DFT results

Calculations on CrPdSe4 (space group No. 10) (AFM stacking of FM (001) layers) with HSE06 hybrid DFT yield a maximum atom-resolved spin moment of 3.062 μ_B.
With GGA-PBEsol, we obtain for HoAgRb2F6 (space group No. 87) a maximum atom-resolved spin moment of 3.829 μ_B.